| crystal | symmetry | system | theory | remark | result |
|---|---|---|---|---|---|
| gas-phase dissociative electron attachment e⁻ + GaMe3(NMe3) → GaMe2(NMe3) + CH3⁻ | - | - | ωB97M-V//ωB97X-D3(BJ) | not checked against measurements | thermochemical threshold at 0 K 3.33 eV |
| gaseous GaMe(vinyl)⁺ | - | singlet, cation of: methyl(vinyl)gallium | ωB97X-D3(BJ) | - | shortest distance from the central gallium atom to a ligand carbon atom 1.886 Å; center-to-ligand d_max(Ga–C) 1.905 Å; C–Ga–C valence angle 179 ° |
| gaseous WO(SiH2F)F3 | - | - | ωB97X-D3(BJ) | - | μ 1.09 D |
| isolated neutral Pd–Cs atom pair | - | lowest electronic state found, relative to the separate atoms | scalar-relativistic ωB97M-V | not checked against measurements | interaction energy at a separation of 0.35 Å 9259.1 eV; interaction energy at a separation of 0.4 Å 6432.8 eV; interaction energy at a separation of 0.45 Å 4658.4 eV; interaction energy at a separation of 0.5 Å 3453.2 eV; interaction energy at a separation of 0.6 Å 1952.8 eV; interaction energy at a separation of 0.7 Å 1135.0 eV |
| reaction Ru(C2H4)(CO)4(g) + e⁻ → Ru(CO)4⁻(g) + C2H4(g) | - | - | ωB97M-V//ωB97X-D3(BJ) | not checked against measurements | thermochemical threshold at 0 K -0.45 eV |
| free-standing wurtzite (P6_3mc) AlN(0001) slab with 2 cation layers | - | 2×2 cell, with 1 × (N³⁻ added on the positive face and N³⁻ taken off on the negative face) per 33 Å² cell, faces named by its polarization as cut | r2SCAN+rVV10 | not checked against measurements; the film left that phase as it relaxed, and what it became depends on the search; the phase may yet survive in DFT | Δd_1,2/d_bulk (cation layers counted from the positive-polarization face) -3.0 % |
| low-density a-InGaZnO4 (ρ = 5.53 g/cm³) | - | O atom (bonded to 3 In; 1.79 Å from the defect) at interstitial H (charge +1; as a hydroxyl; nearest metals Ga at 2.3 Å, In at 2.8 Å, In at 2.9 Å, In at 3.2 Å and In at 3.3 Å) | r²SCAN | not checked against measurements; a learned potential made the glass; without the cell's charged background, about 0.2 eV higher per unit of positive charge; with the core hole its sign may differ | initial-state O 1s core-level binding energy shift relative to the O average in the defect-free film -0.06 eV; initial-state contribution to the O 1s binding energy shift, referenced to the same atom with no defect present 0.34 eV |
| In-Ga-Zn oxide (amorphous, 4:2:3 metal atomic ratio) | - | O atom (neighbours Ga at 1.90 Å (which has 3 O), In at 2.07 Å (5 O), In at 2.33 Å (6 O), In at 2.40 Å (5 O); 2.42 Å from the defect) at an O vacancy (charge 0; the missing O was bonded to 2 In and 1 Ga; nearest metals Ga at 1.6 Å, In at 1.8 Å, In at 1.9 Å, In at 3.1 Å and Ga at 3.3 Å) | LAK with a full core hole on r2SCAN geometries | such values missed their lab check; a learned potential made the glass | O K-edge absorption onset shift relative to the same atom without the defect -0.52 eV; change in oxygen K-edge X-ray absorption centroid energy from that of the same atom without the defect -0.20 eV |
| short-circuited capacitor of tetragonal P4mm PbTiO3(001) with TiN(001) electrodes | - | 17 cation planes thick, ending in TiO2, rock-salt TiN strained to fit the film, abrupt single-domain model | r2SCAN+rVV10 | not checked against measurements | electrode ε2 (lower principal value, matched to film, tensile +) -8.1 %; higher principal misfit strain in the electrode fitted to the film (+ tensile, − compressive) -8.1 % |
| beta-Ga2O3 | - | point defect As_O, on the O site with 3 Ga neighbours at a mean 1.91 Å, net spin 0 μB at charge +1 and 1 μB at charge 0, in a metastable form at charge +1 | HISS | a lower electronic state was found; one charge is never the lowest (negative U); such values missed their lab check | E_rel (q = +1, from the q = 0 geometry) 1.91 eV |
| W (110), bare | - | reaction Ru(tmm)(CO)3 → C7H5O3Ru* + H* (by C-H scission; Ru(tmm)(CO)3 = tricarbonyl(trimethylenemethane)ruthenium) at a full inhibitor layer of butanal (bound by butanal → C4H7O* + ½ H2; 4.0 per nm²), less one molecule per cell,, 1.48 nm² cell, gas at 10 Pa | transition-state theory on r2SCAN+rVV10 | not checked against measurements; from a constrained structure, not a true saddle; the inhibitors move aside, over an unknown barrier; the top may be a constrained point on the way into the layer; with estimated vibrations | log₁₀ of the Arrhenius prefactor for the surface reaction starting from the adsorbed state, in s⁻¹, at 250 °C 13.1; log k (base 10, k in s⁻¹) for the surface reaction from the adsorbed state at 250 °C 0.8 |
| In-Ga-Zn oxide (amorphous, 2:1:3 metal atomic ratio) | - | O atom (bonded to 2 In and 2 Zn; 3.31 Å from the defect) at an O vacancy holding one H (charge -1; as H on metal; the missing O was bonded to 1 In, 2 Ga and 1 Zn; nearest metals Ga at 1.3 Å, In at 1.7 Å, Zn at 2.7 Å, Ga at 3.1 Å and Zn at 3.3 Å) | LAK on r2SCAN geometries | such values missed their lab check; a learned potential made the glass; metals trap two of the electrons, and in HSE06 such forms are almost never as stable as charge +1; the sign means little, as η is near 1 | C_Q (e²qQ/h) of ¹⁷O -2.31 MHz |
| 4H-SiC | P63mc, No. 186 | interstitial Zr diffusion, path: the lowest for long-range travel within one plane, charge +4 | r²SCAN | not checked against measurements | lowest principal value of the migration dipole tensor, P_saddle − ⟨P_ground⟩ with the ground state averaged over its orientations (positive when it dilates the lattice) -12.0 eV; intermediate principal component of the activation elastic dipole, saddle point minus orientation-averaged ground state (positive if it expands the crystal) -2.6 eV; largest principal value of the saddle-point elastic dipole tensor relative to the orientationally averaged ground-state dipole tensor (positive for lattice expansion) 11.1 eV |
| gas-phase dissociation CFCl3⁺ (in loosely held pieces) → CCl3 + F⁺ | - | - | ωB97M-V//ωB97X-D3(BJ) | not checked against measurements | dissociation energy at 0 K 10.82 eV |
| cyclo[CCCHCHCHCH]_ads → cyclo[CCCCHCHCH]_ads + H_ads at the molybdenum (321) surface | - | - | optB88-vdW//rev-vdW-DF2 | not checked against measurements | reaction energy with each species adsorbed separately -0.01 eV |
| gaseous Ag(N2) | - | name: (dinitrogen)silver | ωB97M-V//ωB97X-D3(BJ) | - | contribution of silver 5s atomic orbitals to the molecular orbital holding the excess electron in the relaxed anion 100 %; r_rms of the extra electron's orbital in the relaxed anion 2.3 Å |
| monoclinic HfO2 | P21/c | C on O's site, charge +3, spin 1/2, on the O site with 3 Hf at a mean 2.08 Å, about C1 symmetry, nucleus: Hf with 7 O at 2.07 to 2.20 Å, 2.91 Å from the atom with the most spin | HSE06 | the isotropic part lacks core polarization | ¹⁷⁷Hf isotropic hyperfine parameter a_iso 14.7 MHz; ¹⁷⁷Hf dipolar HFC A_dip (A∥ = A_iso + 2A_dip) 1.73 MHz |
| θ-Al2O3 | C2/m, No. 12 | v_O–F_O, in its lowest form at each charge | r²SCAN | not checked against measurements | trace of the relaxation volume tensor for q = -1, EF at the VBM 3.0 Å³; charge-state -1 relaxation volume, Fermi level pinned to the conduction band edge -4.2 Å³; linear strain dependence of the formation energy under in-plane biaxial tension on (001), defect charge -1, Fermi level pinned at the valence band edge -120 meV/%; dE^f/dε under [100] uniaxial tension, charge state -1, EF = EV -19 meV/% |
| GaN(0001), with three F for every four top Ga atoms | - | reaction Ga* + F* + HCl(g) → GaCl* + HF(g) at a top Ga atom (originally bonded to 3 N and 3 F), 1.40 nm² cell | RPBE//r2SCAN+rVV10 | not checked against measurements; the polar slab has an unscreened field | ligand-uptake reaction energy -0.31 eV |
| a 4-layer stack of InSe in AbbA BccB AbbA BccB stacking | - | sites lettered from the bottom, anions in capitals, in an applied vertical field D/ε0, positive upward, atoms held fixed, steps are vacuum above minus below, without the applied field's own drop | rev-vdW-DF2 | not checked against measurements | potential step ΔV under a vertical field of 2 V/nm 6004.7 mV |
| one S atom filling a monovacancy 2.1 Å beneath the Ru(0001) surface | - | - | rev-vdW-DF2 | this method missed its lab check on pure metals | substitutional formation energy E_f (μ_S from gaseous H2S minus H2, μ_Ru from bulk solid Ru) 1.77 eV; seg. energy (ref. like site at depth 4.2 Å, negative favors this site) -0.02 eV |
| gas-phase dissociative electron attachment e⁻ + Hnacnac → nacnac + H⁻ | - | parent molecule: N,N'-dimethyl-2,4-pentanediimine (enamine), nacnac: the neutral radical of the N,N'-dimethyl-2,4-pentanediiminato ligand | r2SCAN-D4//ωB97X-D3(BJ) | not checked against measurements | thermochemical threshold at 0 K 3.05 eV |
| the reaction cyclo[CH(SiI)CHCHCHCH]* → (Cp)* + SiI* on Si-terminated CoSi2(111) | - | - | harmonic transition-state theory on optB88-vdW//rev-vdW-DF2 | the same calculation in rev-vdW-DF2 missed its lab check on barriers | base-10 logarithm of the forward reaction rate constant in s⁻¹ at 200 °C 8.7; base-10 logarithm of the forward reaction rate constant in s⁻¹ at 300 °C 9.7; base-10 logarithm of the forward reaction rate constant in s⁻¹ at 400 °C 10.4; log10 of the site-normalized backward rate constant in s⁻¹ at unit coverages, 300 °C 10.5 |
| zirconium oxide ZrO2 | Pca21, No. 29 | point defect Pd_i | DD-RSH-CAM | - | nearest-neighbor Pd-O distance (charge state +4) 1.93 Å; nearest-neighbor Pd-O distance (charge state +3) 1.93 Å; nearest-neighbor Pd-O distance (charge state +2) 1.94 Å; nearest-neighbor Pd-O distance (charge state +1) 2.05 Å; nearest-neighbor Pd-O distance (charge state 0) 2.15 Å |